First-principles data

Within HSE, Sn3GeS7Se in P3m1 (remark: doubtful: it includes the strain energy of another functional's geometry) is found to have a Sn4S7Se–Ge4S7Se mixing energy (P3m1 endmembers as reference) of 24.87 meV atom⁻¹.